* zinc(II) chloride (space group Ibam): r2SCAN+rVV10 net magnetic moment 0.00 μB per atom
* BaCu3AuTe2(102) slab (space group P4/nmm): DFT (PBEsol) work function 3.97 eV